ZnAs(001) with a Te(10-10) overlayer was studied in r²SCAN+rVV10, where its interface separation energy equals 0.497 J/m^2, its smallest cross-interface atomic separation equals 2.74 Å and its interface dipole Δ equals -0.362 eV. Within r²SCAN+rVV10, Im-3m V(110) on I4/mmm Ba2SnO4(001), fit 2 (remark: this method failed a lab check: work of separation) is found to have an interface separation energy of 1.15 J/m^2.